TaRh2 (P21/m) / HSE06 / computed energy gap: 0.0 eV
MoTa2W3 (Cmm2) / PBEsol / computed energy gap: 0.0 eV
Mg2Hg2S3Se (R3m, #160), -3% biaxial strain in the (11-20) plane, other dimensions held / LDA / computed energy gap: 0.3 eV
Zn2GeSiSb2As2 (C2, #5) / LDA (remark: doubtful: the gap is so narrow that the bands may be crossed or inverted) / computed energy gap: 0.0 eV
ScGaAl2N4 (Cmmm, #65), +2.4% uniaxial strain along [100] / r2SCAN / computed energy gap: 2.5 eV
Cs2AuBr (R-3m, #166) / HSE06 / computed energy gap: 3.4 eV
Sn2PtS3Se3 (Cm, #8) / optB88-vdW / computed energy gap: 0.9 eV
Nb3VO10 (Pm, #6) / r²SCAN0 / computed energy gap: 4.1 eV